Calculated properties

dissociation of ScCl3(AsH3)⁺ into ScCl3⁺ and AsH3 in the gas phase; ωB97M-V//ωB97X-D3(BJ) (remark: not checked against measurements); dissociation energy D_0: 1.80 eV
*MoCl2 → *MoCl + *Cl over Mo(111); harmonic transition-state theory on RPBE//rev-vdW-DF2; log10(k_f/s⁻¹) at 200 °C: 9.1; log10(k_f/s⁻¹) at 300 °C: 9.7; log10(k_f/s⁻¹) at 400 °C: 10.2; base-10 logarithm of the per-site reverse rate constant in s⁻¹ at 300 °C and unit coverages: 9.5
ZrO2 with the monoclinic P21/c structure, Pb acceptors on 9.38% of the cation sublattice, O-site vacancies (4.69%) providing charge compensation, fully relaxed, single Zr29Pb3O61 SQS; LDA (remark: not checked against measurements); average ion-clamped dielectric constant ε_∞: 5.58
an isolated pair of neutral Mg and Zr atoms, lowest electronic state found, the interaction energy over the bare nuclei's repulsion; scalar-relativistic r2SCAN (remark: not checked against measurements); interatomic screening function at 0.2 Å separation: 0.262; interatomic screening function at 0.25 Å separation: 0.203; interatomic screening function at 0.3 Å separation: 0.159; interatomic screening function at 0.35 Å separation: 0.127; interatomic screening function at 0.4 Å separation: 0.104; interatomic screening function at 0.45 Å separation: 0.0861
ionization of aqueous HNO3 to NO3⁻ and H⁺, ligand, in any protonation state: nitrate; PBE0-D3(BJ)/SMD//B3LYP-D4 with no outer waters and a literature proton hydration energy (remark: the same calculation in ωB97M-V/SMD missed its lab check; the method's mean absolute error on like measurements is 3.8 log units); −log K_a at 25 °C: -3.4
Ga1 In1 O4 Zn1 (space group P2/m), Mg on the Zn site next to Li on the Zn site, Ga and Zn ordered in rows, charge -1, atom: O with 2 Ga at 1.87 Å, 1 Li at 2.03 Å and 1 Mg at 2.15 Å, 2.0 Å from the defect; r2SCAN ΔSCF (remark: such values missed their lab check); O 1s core-level shift relative to the same site in the perfect crystal: -0.62 eV; ΔE_B(O 1s) relative to the perfect-crystal O site average: -0.36 eV; initial-state O 1s binding-energy shift with respect to the corresponding site in the pristine crystal: -0.85 eV; ΔE_B(O 1s) due to final-state effects (vs. the same site in the pristine host): 0.23 eV
(10-14) NiCl2, ligand transfer Cl* + Zn(C2H5)2 → C2H5* + ZnCl(C2H5), which hands C2H5 to a top Ni atom (originally bonded to 5 Cl), surface unit cell of 1.44 nm²; r2SCAN+rVV10 (remark: its electronic state is in doubt; the saddle may be that of another motion); q_TS(Cl) of the reacting atom (Bader): -0.62 e; q_TS(Zn) of the reacting atom (Bader): 0.92 e; q_TS(C) of the reacting atom (Bader): -0.09 e
bare Ru(0001), C atom (bonded to H, N and C, and to Ru of the surface; one of 2 alike) of intact adsorbed imidazole, coverage 0.99 per nm²; r2SCAN ΔSCF on r2SCAN+rVV10 geometries (remark: its lab check passed, but had no case like this); binding energy of the C 1s photoemission line (zero at the Fermi level, calibrated using one measured line): 284.91 eV
gas-phase dissociative electron attachment e⁻ + Ta(NtBu)(NH2) → Ta(NtBu) + NH2⁻; ωB97M-V//ωB97X-D3(BJ) (remark: not checked against measurements); minimum energy thermochemically required for the reaction at 0 K: 3.40 eV
bare Cu(111), reaction C5H7O2* + H2O → Hacac + OH* at a full inhibitor layer of acetylacetone (enol) (bound by Hacac → C5H7O2* + ½ H2; 2.7 per nm²), 1.48 nm² cell; r2SCAN+rVV10 (remark: this method missed its lab check on layers' densities and losses); reaction energy between isolated reactants and isolated products: 0.63 eV
gaseous ZrCp(OH)2, name: (cyclopentadienyl)dihydroxozirconium; ωB97M-V//ωB97X-D3(BJ); Zr 4d AO contribution to the ionized MO (vertical ionization): 72 %; Zr 5s AO contribution to the ionized MO (vertical ionization): 20 %; C 2p AO contribution to the ionized MO (vertical ionization): 4 %; root-mean-square orbital radius r_rms of the electron removed by vertical ionization: 1.6 Å
monoclinic HfO2 (space group P21/c), interstitial W, charge +3, spin 1/2, about C1 symmetry, nucleus: O with 1 W at 2.03 Å and 3 Hf at 2.14 to 2.22 Å, 2.03 Å from the atom with the most spin; r2SCAN on HSE06 geometries (remark: in a test radical the isotropic part was over 25% off the all-electron value); Fermi contact hyperfine coupling a_iso of ¹⁷O: -2.94 MHz; ¹⁷O anisotropic HFCC A_aniso (A∥ = A_iso + 2A_aniso): -4.40 MHz